- Al5C3N (P6_3mc), -2% biaxial strain in the (0001) plane: DFT-r2SCAN lowest ω_opt(Γ) (< 0 if imaginary) 84.08 cm^-1, average ε_∞ 6.376, directionally averaged long-wavelength refractive index 2.525
- Zr3BN (R32): HSE12 calculated band-gap energy 0.0 eV
- Nb2GaC MAX phase (P63/mmc), +0.75% biaxial strain in the (0001) plane: mBEEF cell volume per atom 14 Å³ per atom
- Ba3Zn2P4 (C2/m): GAM formation enthalpy -0.5 eV per atom
- cubic perovskite CsYbCl3, +2.4% uniaxial strain along [110]: r²SCANh calculated band-gap energy 2.2 eV
- TlHCl (I4/mmm): DFT-r2SCAN (remark: doubtful: two programs disagree under PBEsol) orientationally averaged effective hole mass (harmonic average) 1.270 m_e
- In2HgTe2 (P2_1/m): PET-OMat-S (machine-learned potential) cell volume per atom 33 Å³ per atom
- 1T-SnSe2, +1.12% shear strain between [11-20] and [0001]: SCAN0 calculated band-gap energy 2.2 eV [experimental value: unstrained SnSe2 (P-3m1): band gap = 1.02 eV]
- ordered AlP0.5Sb0.5 (R3m), -4.5% biaxial strain in the (10-10) plane: PET-OMAD-S+D3(BJ) (machine-learned potential) strain energy 36.37 meV atom⁻¹, average in-plane normal stress (+ tensile, − compressive) -5.489 GPa
- Mg4LaGa3 (P4/mmm): PET-MAD-S 1.6 (machine-learned potential) VRH shear modulus G 30.44 GPa, isotropic Young's modulus in the Voigt–Reuss–Hill (VRH) scheme 76.44 GPa, elastic stiffness constant C11 87.62 GPa, elastic stiffness constant C12 39.15 GPa, elastic stiffness constant C13 32.12 GPa, elastic stiffness constant C33 87.78 GPa
- CsRbZnS (F-43m): DFT-PBEsol orientationally averaged effective hole mass (harmonic average) 1.006 m_e, VRH shear modulus G 8.45 GPa, isotropic Young's modulus in the Voigt–Reuss–Hill (VRH) scheme 21.87 GPa, elastic stiffness constant C11 24.60 GPa, elastic stiffness constant C12 14.26 GPa
- P2SSe2 (C2/m): CAM-B3LYP calculated band-gap energy 3.6 eV
- La6Ge2SeS3 (C2): DFT-r2SCAN density 5.703 g/cm3, mean nearest-neighbour distance 3.009 Å, unit-cell parameter a 7.437 Å, cell length b 12.85 Å, c-axis lattice parameter 7.436 Å, angle between the a and c axes of the conventional cell 109.0 deg
- Ir4Pd2In5Ga (I4/mmm): PET-OMAD-S (machine-learned potential) cell volume per atom 16 Å³ per atom
- ScPt2Zn3 (P6/mmm), -0.5% biaxial strain in the (0001) plane: DFT-r2SCAN unit-cell parameter a 5.077 Å, c-axis lattice parameter 4.302 Å, density 10.91 g/cm3, mean nearest-neighbour distance 2.626 Å, shortest bond length from Sc to its first coordination sphere 2.931 Å, longest Sc–neighbour distance in the first coordination sphere 2.931 Å
- CoCuPd8 (Cmmm), at 3 GPa: DFT-r2SCAN net magnetization 0.5 μ_B/atom
- Ra2LaSbO6 (R-3), -1.5% uniaxial strain along [11-20]: DFT-r2SCAN (remark: doubtful; without LO-TO splitting) highest Γ-point phonon frequency 727 cm^-1
- YRh2Sn (I4/mmm): DFT-HSE06 lowest ω_opt(Γ) (< 0 if imaginary) 124.7 cm^-1
- CuAg8 (I4/mmm): DFT-PBEsol formation enthalpy 0.0 eV per atom
- HfZrSe2Te2 (Cm): r²SCAN+D3(BJ) calculated band-gap energy 0.0 eV
- Nb2AlC (R-3m), +3% biaxial strain in the (0001) plane: DFT-HSE06 calculated band-gap energy 0.0 eV [experimental value: unstrained Nb2AlC (MAX phase): band gap = 0 eV (metallic, no gap)]
- AlBiSe (P2_1/m), -1.2% uniaxial strain along [010]: HSE06+D3(BJ) cell volume per atom 27 Å³ per atom
- Rb2NiBr5 (I4mm), on the lattice of Cs2NiBr5: PBEsol+DMFT largest lasting magnetic moment of any d shell in the paramagnetic regime 1.041 Bohr magnetons, max. d-shell μ_inst 1.399 Bohr magnetons
- Nb2TiNi (P4mm): MACE-MPA-0 (machine-learned potential) cell volume per atom 16 Å³ per atom
- VSiC2 (R3m): DFT-PBEsol elastic stiffness constant C13 110.0 GPa, elastic stiffness constant C33 399.9 GPa, elastic stiffness constant C44 54.54 GPa, intraband plasma frequency ω_p (isotropic average) 3.357 eV, basal-plane Drude plasma energy ħω_p 3.177 eV, c-axis Drude plasma frequency 3.690 eV
- In2AlGaAs2Sb2 (Pm), -1.5% biaxial strain in the (001) plane: PET-OMAD-S (machine-learned potential) strain energy 3.952 meV atom⁻¹, average in-plane normal stress (+ tensile, − compressive) -1.489 GPa
- MnFe2Co3 (P2/m): DFT-PBEsol density 9.374 g/cm3, mean nearest-neighbour distance 2.419 Å, unit-cell parameter a 4.212 Å, cell length b 2.426 Å, c-axis lattice parameter 5.954 Å, angle between the a and c axes of the conventional cell 90.20 deg
- Ti2GeO (R3m): DFT-HSE06 D(E) averaged from about 0.2 eV below to about 0.2 eV above E_F 0.393 states/eV per atom, ⟨v_F⟩ 3.892 10⁵ m/s
- Sc2Hf2O5Se2 (I4/mmm): DD-RSH-CAM calculated direct band gap 2.809 eV
- HfWSi (P4/nmm): DFT-r2SCAN unit-cell parameter a 3.753 Å, c-axis lattice parameter 7.155 Å, density 12.87 g/cm3, mean nearest-neighbour distance 2.675 Å, average distance between W and its 8 nearest neighbours 2.651 Å
- InGa4P2As3 (R3m), at 3 GPa: PET-OMAD-S (machine-learned potential) (remark: without LO-TO splitting) highest Γ-point phonon frequency 379 cm^-1
- EuLaPd2Sb2 (P-3m1): DFT-HSE06 formation enthalpy -1.3 eV per atom